amorphous InZnO_x (In/Zn = 2/1), O atom (bonded to 4 In at 2.15 to 2.22 Å), defect-free, quenched sample 7 by HSE06 on r2SCAN geometries (remark: such values missed their lab check; a learned potential made the glass; the sign means little, as η is near 1) -> ¹⁷O quadrupole coupling C_Q (eQV_zz/h) -1.30 MHz